At the PBE+D3 level, the (10-11) surface of lonsdaleite (C) (space group P63/mmc) (4.8 Å film, hydrogen-capped) shows an electron affinity of 0.9 eV. At the DFT-PBE level, a (010)-oriented surface of ordered Ga0.4Al0.6P0.6As0.4 (space group Cm, monoclinic) (5.9 Å film) shows an ionization potential of 5.3 eV. At the optB86b-vdW level, a (010) surface slab of sodium superoxide (about 8 Å thick, with N for the outermost O) shows a work function of 4.3 eV. At the DFT-PBE level, YHfZr2 (space group Pmm2, orthorhombic) shows a volume of 25 Å³/atom. According to DFT-PBE, Au substituting for Pd in HfPd2 (space group I4/mmm) (1 in 18) has a density of states within about 0.4 eV of the Fermi level of 0.507 states/eV per atom. At the PBE+D3(BJ) level, a nanosheet of CdI2-type cobalt dioxide (3 layers) shows a density of states within about 0.2 eV of the Fermi level of 0.765 states/eV per atom, a spin polarisation near the Fermi level of -75.39 % and a largest spin moment on one atom of 0.742 μB. At the r2SCAN+D3(BJ)-ATM level, the (001) surface of HfTiN2 (space group Pmmn) (5.3 Å film) shows a density of states within about 0.2 eV of the Fermi level of 0.337 states/eV per atom. According to DFT (r2SCAN), P replacing Ge (site 1 of 3) in ordered Si0.5Ge0.5 (space group P3m1, trigonal) (1 in 12) (remark: doubtful: it includes the strain energy of another functional's geometry) has a substitution energy of 0.4 eV. At the PET-OMat-S (machine-learned potential) level, Zn4SSeTe2 (space group Pm) shows a volume of 26 Å³/atom. At the hybrid DFT (HSE06) level, a (111)-oriented surface of ceria (cerium dioxide) (6.2 Å film) shows an electron affinity of 3.6 eV. Experiment gives CeO2 (Fm-3m) an electron affinity of 4 eV (from conduction band minimum versus vacuum). At the hybrid DFT (HSE06) level, a (11-20)-oriented surface of ordered KCl0.5Br0.5 (space group R-3m, rhombohedral) (9.2 Å film) shows an electron affinity of 1.4 eV. At the DFT-PBE level, Ga replacing Si (site 1 of 3) in ordered Si0.75Ge0.25O2 (space group P1, triclinic) (1 in 6) shows a net spin moment of the cell of 1 μB and a largest spin moment on one atom of 0.199 μB.